Computed values

3C-SiC [F-43m], Mn on Si's site, neutral, 3 unpaired electrons
functional: hybrid DFT (HSE06)
remark: rough, as its electronic state depends on the k-points; rough, as a distortion around the defect is nearly unstable
on-site force constant of Mn along the softest direction: 17.9 eV/Å²
intermediate principal value of the onsite force-constant tensor Φ_ii of the manganese atom: 18.6 eV/Å²
maximum principal value of the onsite force-constant tensor Φ_ii of the manganese atom: 18.6 eV/Å²